Computed values

* tetragonal MoNi2Al [No. 123]: r²SCAN density of states within about 0.2 eV of the Fermi energy 0.757 states/eV per atom, average vF 3.856 10⁵ m/s
* tetragonal CuAu2Zn [No. 119]: HSE06 density of states within about 0.2 eV of the Fermi energy 0.245 states/eV per atom, average vF 13.73 10⁵ m/s